Computed values

Within SevenNet-0 (machine-learned potential), a Sc5Bi(100) slab (No. 65) (4.5 Å film) is found to have a surface formation energy of 0.95 J m-2.
a Hf2ZrCN2(010) slab (No. 71) (11.4 Å film) was studied in DFT-r2SCAN, where its surface formation energy equals 1.71 J m-2.
an InGa3AsSb3(11-20) slab (No. 160) (10.8 Å film) was studied in DFT-PBEsol, where its surface formation energy equals 0.46 J m-2.
a MnCoPt2Ni2(001) slab (No. 10) (19.0 Å film) was studied in PBEsol+SOC (remark: doubtful: it includes the strain energy of another functional's geometry), where its surface formation energy equals 1.65 J m-2.
a SrCuSeF(100) slab (No. 129) (4.0 Å film) was studied in SOGGA (remark: doubtful: it includes the strain energy of another functional's geometry), where its surface formation energy equals 0.56 J m-2.
Within DFT-r2SCAN, a SrGaSiH(11-20) slab (No. 156) (6.2 Å film) is found to have a surface formation energy of 0.93 J m-2.
The (11-20) surface of LaNiCuGa (R3m) (8.4 Å film) was studied in MS-B86bl (remark: doubtful: it includes the strain energy of another functional's geometry), where its surface formation energy equals 1.22 J m-2.
Within DFT-r2SCAN, an Y2SnC(11-20) slab (No. 194) (7.2 Å film) is found to have a surface formation energy of 1.15 J m-2.
Within DFT-PBEsol, a Hf6In2N(0001) slab (No. 164) (5.1 Å film) is found to have a surface formation energy of 1.84 J m-2.
a TiNb3(110) slab (No. 225) (13.8 Å film) was studied in DFT-HSE06 (remark: doubtful: it includes the strain energy of another functional's geometry), where its surface formation energy equals 2.10 J m-2.
a Mn2Ni4Zn3(001) slab (No. 12) (14.7 Å film) was studied in DFT-HSE06 (remark: doubtful: it includes the strain energy of another functional's geometry), where its surface formation energy equals 1.51 J m-2.
Within DFT-PBEsol, the (110) surface of Sr3Mg2Al4 (C2/m) (8.8 Å film) is found to have a surface formation energy of 0.58 J m-2.
a BaMgCu(101) slab (No. 129) (7.8 Å film) was studied in DFT-r2SCAN, where its surface formation energy equals 0.61 J m-2.
Within DFT-PBEsol, the (100) surface of Ti2Ru (I4/mmm) (4.6 Å film) is found to have a surface formation energy of 2.89 J m-2.
Within PET-OMat-S (machine-learned potential), a praseodymium oxytelluride(101) slab (No. 139) (7.6 Å film) is found to have a surface formation energy of 0.77 J m-2.
a Pd2CuIn(11-20) slab (No. 156) (8.7 Å film) was studied in PET-MAD-S 1.6 (machine-learned potential), where its surface formation energy equals 0.67 J m-2.
Within DFT-r2SCAN, the (010) surface of Ta5Pt (Cmmm) (13.5 Å film) is found to have a surface formation energy of 3.06 J m-2.
a Rb2VSe5(001) slab (No. 5) (4.9 Å film) was studied in DFT-HSE06 (remark: not the ground state), where its surface formation energy equals 0.13 J m-2.
Within DFT (LDA), a GaAlAsSb(010) slab (No. 8) (5.3 Å film) (remark: doubtful: it includes the strain energy of another functional's geometry) is found to have a surface formation energy of 0.37 J m-2.
a BaLaAl2Ge2(11-20) slab (No. 164) (4.3 Å film) was studied in DFT-r2SCAN, where its surface formation energy equals 0.92 J m-2.
a V2Sn(101) slab (No. 139) (6.1 Å film) was studied in HSE12 (remark: doubtful: it includes the strain energy of another functional's geometry), where its surface formation energy equals 1.87 J m-2.
a Hf3TaFe4(110) slab (No. 123) (4.3 Å film) was studied in DFT-r2SCAN, where its surface formation energy equals 2.18 J m-2.
Within PBEsol+SOC, the (100) surface of CeRuSiH (P4/nmm) (8.3 Å film) is found to have a surface formation energy of 1.88 J m-2.
Within DFT-PBEsol, a silver(II,III) oxide(010) slab (No. 14) (13.8 Å film) is found to have a surface formation energy of 1.05 J m-2.
Within DFT-PBEsol, a EuIrSn2(010) slab (No. 63) (11.0 Å film) is found to have a surface formation energy of 0.81 J m-2.
a CaRhAsF(100) slab (No. 129) (10.0 Å film) was studied in DFT-PBEsol, where its surface formation energy equals 0.92 J m-2.
Within HSEsol, the (100) surface of ZrNb2C2 (Immm) (8.1 Å film) (remark: doubtful: it includes the strain energy of another functional's geometry) is found to have a surface formation energy of 3.59 J m-2.
a Pd5Au4Bi(110) slab (No. 123) (4.7 Å film) was studied in SevenNet-l3i5 (machine-learned potential), where its surface formation energy equals 0.77 J m-2.
Within DFT-r2SCAN, a MgAuIn(110) slab (No. 216) (4.5 Å film) is found to have a surface formation energy of 0.84 J m-2.
Within SevenNet-0 (machine-learned potential), a Hf6C5O(010) slab (No. 12) (14.6 Å film) is found to have a surface formation energy of 3.35 J m-2.
The (11-20) surface of La2CuZnSi2 (P-6m2) (8.3 Å film) was studied in optPBE-vdW (remark: doubtful: it includes the strain energy of another functional's geometry), where its surface formation energy equals 1.31 J m-2.
Within DFT-PBEsol, the (10-10) surface of Hf2AlB6 (P6/mmm) (9.2 Å film) is found to have a surface formation energy of 3.59 J m-2.